First-principles data

monoclinic sodium strontium orthoborate (space group C2/m, No. 12) by DFT (PBEsol) -> Sr–neighbour distance averaged over the 17 closest atoms 2.902 angstrom